First-principles data

| Crystal | Space group | Case | Method | Remark | Result |
|---|---|---|---|---|---|
| MgLa2VO6 (11-20) surface | R-3 | 5.5 Å thick | HSE06 | - | ionization potential (IP) 5.02 eV |
| ordered Mg0.75Cd0.25O | Pmn21 | antimony substitutional on magnesium (site 1 of 2), sublattice concentration 1/12 | LDA | doubtful: it includes the strain energy of another functional's geometry | substitutional energy 5.24 eV |
| BaFeTeO6 (11-20) surface | P312 | 10.2 Å thick | PBEsol | - | net magnetization 0.44 μ_B/atom |
| RbMnP | P4/nmm | neutral manganese-site vacancy, calculated in a cell of 24 atoms | HSEsol | - | DOS within ~0.4 eV of EF 0.341 states/eV per atom; spin polarisation near the Fermi level 24.47 % |
| AuSb | Fm-3m | (110) surface, 8.0 Å film | r2SCAN | - | work function Φ 4.77 eV |
| Ti2Cr2C3N (11-20) surface | R-3m | 5.9 Å thick | PBEsol | - | DOS within ~0.2 eV of EF 0.596 states/eV per atom |
| B3AlNAs2P | Amm2 | - | MACE-MPA-0 (machine-learned potential) | - | incompressibility 133 GPa |
| Pt5Al | Cmmm | Au substituting for Pt (site 1 of 3), 1 in 30 | r2SCAN | - | DOS within ~0.4 eV of EF 0.669 states/eV per atom |
| Fr4OCl2 | - | film with its surfaces parallel to the (100) planes, film thickness ~14 Å, plane indexed on the ordered lattice, Rb replacing the outermost Fr atoms | PBEsol | - | ionization potential (IP) 2.19 eV |
| trilead tetraoxide | Pbam | lithium substitutional on lead (site 1 of 2), sublattice concentration 1/12 | LAK | doubtful: it includes the strain energy of another functional's geometry | substitutional energy 2.96 eV |
| MgSc3Ir2 | - | film with its surfaces parallel to the (110) planes, film thickness ~9 Å, plane indexed on the ordered lattice, Rh replacing the outermost Ir atoms | HSE06 | - | work function Φ 3.79 eV |
| CaMgGe | P4/nmm | antimony substitutional on germanium, sublattice concentration 1/8 | HSEsol | - | calculated widest DOS gap near the Fermi level EF 0.594 eV; calculated HOMO-LUMO gap 0.000 eV |
| MoAl (100) surface | P4/nmm | 9.6 Å thick | r2SCAN+SOC | - | DOS within ~0.2 eV of EF 0.735 states/eV per atom |
| La3ZnO6 | Cmc21 | gallium substitutional on zinc, sublattice concentration 1/4 | r2SCAN+SOC | - | substitutional energy -3.26 eV |
| WPt3Cu2 | P4/mmm | - | EAM (force field) | doubtful: it relaxed to a cell whose proportions differ from the given one's by over 8% | incompressibility 192 GPa |
| UCuC2 | P4/nmm | (100) surface, 3.5 Å film | PBEsol | - | work function Φ 3.15 eV |
| Mg3PtAl3Ge2 | P-62m | silicon substitutional on germanium, sublattice concentration 1/6 | HSE06 | doubtful | DOS within ~0.4 eV of EF 0.201 states/eV per atom |
| Ta8Sn | I4/mmm | (100) surface, 14.7 Å film | r2SCAN | - | DOS within ~0.2 eV of EF 0.975 states/eV per atom |
| ordered Ga1.5Al0.5Se0.5Te2.5 | Cm | bismuth substitutional on tellurium (site 2 of 5), sublattice concentration 1/15 | revPBE0 | doubtful: the k-mesh, or the interpolation on it, may be too coarse | calculated widest DOS gap near the Fermi level EF 1.656 eV |
| vanadium trifluoride oxide | P21/c | free-standing 2D crystal, N = 2 layers | HSE06+D3(BJ) | - | calculated smallest direct gap 5.473 eV |
| Pt2Co5Cu | Cmmm | - | PBEsol+DMFT | - | largest long-lived d-shell local moment in the paramagnetic state 0.992 μB; largest instantaneous d-electron local moment 1.690 μB; ratio of the quasiparticle effective mass to the band mass 2.455 |
| Mg2CoWO6 | R3 | neutral tungsten-site vacancy, calculated in a cell of 40 atoms | HSE03 | - | calculated widest DOS gap near the Fermi level EF 1.546 eV; calculated HOMO-LUMO gap 1.546 eV; total spin moment ms of the cell 12 μB; maximum local spin moment 2.664 μB |
| Y2Au2Sn | P42/mnm | (101) surface, 10.7 Å film | r2SCAN | - | mean nearest-neighbor separation 2.886 Å; slab thickness d between the centres of the outermost atoms 9.245 Å; shortest interatomic distance 2.812 Å |
| germanium(II) selenide | R-3m | free-standing 2D crystal, N = 3 layers | r2SCAN+rVV10 | - | mean nearest-neighbor separation 2.543 Å; thickness between the outermost atoms 9.247 Å; average spacing between neighboring layers 3.936 Å |